Li4OBr2 (I4/mmm, #139), uniaxial strain ε = +0.75% along [110] by DFT-PBEsol → energy relative to the unstrained cell 0.172 meV/atom, uniaxial stress, positive in tension 0.499 GPa
Li4Cl3Br (Pm-3m, #221), ε_biax = +1.2% in the (001) plane by WC → energy relative to the unstrained cell 0.682 meV/atom, mean in-plane stress, positive in tension 0.795 GPa
GaAlN2 (gallium aluminum nitride) (Pmmn, #59), [010], [001] shear strain component = +4.5% by DFT (r2SCAN) → energy relative to the unstrained cell 15.51 meV/atom, shear stress 12.49 GPa
Y2C3N6 (C2/m, #12), (001) biaxial strain, ε_∥ = +2.4%, ε_⊥ = 0 by DFT-PBEsol → energy relative to the unstrained cell 8.551 meV/atom, mean in-plane stress, positive in tension 4.342 GPa
manganese(II) hexafluorotitanate (Fm-3m, #225), uniaxial strain ε = +1% along [111] by MACE-MPA-0 (machine-learned potential) → energy relative to the unstrained cell 0.191 meV/atom, uniaxial stress, positive in tension 0.376 GPa
alpha-tin(II) sulfide (Pnma, #62), ε_biax = -0.75% in the (001) plane by MS1 (remark: doubtful: the cell may not be fully relaxed) → energy relative to the unstrained cell -0.883 meV/atom, mean in-plane stress, positive in tension -0.075 GPa
Cs2Sn2Cl5I (Amm2), -2% biaxial strain in the (001) plane by DFT-PBEsol → energy relative to the unstrained cell 5.295 meV/atom, mean in-plane stress, positive in tension -1.243 GPa
GeSi3C3Sn (Cm, #8), ε_biax = -0.5% in the (010) plane by DFT-PBEsol → energy relative to the unstrained cell 0.751 meV/atom, mean in-plane stress, positive in tension -1.660 GPa
AlBNP (Pmc21), +1.5% biaxial strain in the (100) plane by DFT-PBEsol → energy relative to the unstrained cell 5.818 meV/atom, mean in-plane stress, positive in tension 5.424 GPa
Cs2MgH4 (I4/mmm), -1.6% uniaxial strain along [100] by AM05 → energy relative to the unstrained cell 0.559 meV/atom, uniaxial stress, positive in tension -0.567 GPa
KGaSe2 (potassium gallium selenide) (C2/c, #15), ε_biax = +0.8% in the (001) plane by PET-OMAD-S (machine-learned potential) → energy relative to the unstrained cell 0.278 meV/atom, mean in-plane stress, positive in tension 0.192 GPa
cubic rubidium magnesium chloride, ε_biax = -1% in the (110) plane by r2SCAN+D4 → energy relative to the unstrained cell 1.186 meV/atom, mean in-plane stress, positive in tension -0.779 GPa
Ti-Mo-Cu-Ni compound Ti3MoCuNi (I4/mmm, #139), (110) biaxial strain, ε_∥ = +2%, ε_⊥ = 0 by CHGNet 0.3.0 (machine-learned potential) → energy relative to the unstrained cell 10.16 meV/atom, mean in-plane stress, positive in tension 5.045 GPa
InGa5Sb6 (indium gallium antimonide) (R3, #146), ε_biax = +2% in the (0001) plane by rMS-RPBEl → energy relative to the unstrained cell 8.639 meV/atom, mean in-plane stress, positive in tension 2.001 GPa
ZrTiS4 (zirconium titanium sulfide) (P-3m1, #164), (0001) biaxial strain, ε_∥ = -2.25%, ε_⊥ = 0 by r2SCAN+rVV10 → energy relative to the unstrained cell 12.91 meV/atom, mean in-plane stress, positive in tension -4.423 GPa
Si7C (P-4m2, #115), ε_biax = -2.4% in the (110) plane by PET-OMAD-S (machine-learned potential) → energy relative to the unstrained cell 10.89 meV/atom, mean in-plane stress, positive in tension -4.418 GPa
MgSnP2O8 (C2/m, #12), ε_biax = -0.5% in the (100) plane by SevenNet-0 (machine-learned potential) → energy relative to the unstrained cell 0.333 meV/atom, mean in-plane stress, positive in tension -0.906 GPa
Cs2TlCl3 (cesium thallium chloride) (Immm, #71), ε_biax = +0.75% in the (001) plane by PET-OMAD-S+D3(BJ) (machine-learned potential) → energy relative to the unstrained cell 0.359 meV/atom, mean in-plane stress, positive in tension 0.214 GPa
strontium carbonate (R3m, #160), uniaxial strain ε = -1% along [1-100] by r2SCAN+D3(BJ)-ATM → energy relative to the unstrained cell 0.515 meV/atom, uniaxial stress, positive in tension -1.296 GPa
2H-silicon carbide (P63mc, #186), uniaxial strain ε = +1.6% along [1-100] by PET-OMat-S (machine-learned potential) → energy relative to the unstrained cell 3.896 meV/atom, uniaxial stress, positive in tension 7.351 GPa
pyrite-type SnO2 (Pa-3), +1% uniaxial strain along [111], other dimensions held by N12 → energy relative to the unstrained cell 1.033 meV/atom, uniaxial stress, positive in tension 3.632 GPa
Sn3Ge8Pb (P3m1, #156), ε_biax = -2.25% in the (11-20) plane by rev-vdW-DF2 → energy relative to the unstrained cell 7.420 meV/atom, mean in-plane stress, positive in tension -2.111 GPa
TiSnPtS6 (titanium tin platinum sulfide) (P3m1, #156), [1-100], [11-20] shear strain component = +3.6% by optB88-vdW (remark: doubtful: the cells may differ in a second way, such as a distortion that only some of them made, so their differences needn't come from the stated change) → energy relative to the unstrained cell 4.396 meV/atom
InBiO4 (indium bismuth oxide) (Cmmm, #65), ε_biax = +1.5% in the (001) plane by DFT (LDA) → energy relative to the unstrained cell 3.811 meV/atom, mean in-plane stress, positive in tension 3.353 GPa
Al2AsSb (R3m, #160), uniaxial strain ε = +0.5% along [11-20] by PET-MAD-S 1.6 (machine-learned potential) → energy relative to the unstrained cell 0.175 meV/atom, uniaxial stress, positive in tension 0.425 GPa
Ga4BAs5 (I-4m2, #119), uniaxial strain ε = +1% along [100] by CHGNet 0.3.0 (machine-learned potential) → energy relative to the unstrained cell 0.222 meV/atom, uniaxial stress, positive in tension 0.208 GPa
AcRhH6 (actinium rhodium hydride) (R-3m, #166), (0001) biaxial strain, ε_∥ = -3%, ε_⊥ = 0 by PBEsol+SOC → energy relative to the unstrained cell 10.80 meV/atom, mean in-plane stress, positive in tension -6.062 GPa
MgZnO2 (R-3m), +1.6% uniaxial strain along [0001], other dimensions held by rigid-ion Morse (force field) → energy relative to the unstrained cell 2.422 meV/atom, uniaxial stress, positive in tension 5.177 GPa
Ga2AlTe3 (gallium aluminum telluride) (C2/m, #12), uniaxial strain ε = -2.4% along [010] by PET-OMat-S+D3(BJ) (machine-learned potential) → energy relative to the unstrained cell 3.608 meV/atom, uniaxial stress, positive in tension -1.627 GPa
rhombohedral BiAlO3 (R3c), +2.25% shear strain between [1-100] and [11-20] by DFT (r2SCAN) → energy relative to the unstrained cell 1.757 meV/atom, shear stress 2.251 GPa
In5GaAl2O12 (indium gallium aluminum oxide) (P1, #1), ε_biax = +1% in the (100) plane by DFT (r2SCAN) → energy relative to the unstrained cell 1.833 meV/atom, mean in-plane stress, positive in tension 2.526 GPa
InGaPAs (Pmm2), -3.6% uniaxial strain along [001], other dimensions held by PET-OMat-S+D3(BJ) (machine-learned potential) → energy relative to the unstrained cell 9.582 meV/atom, uniaxial stress, positive in tension -3.547 GPa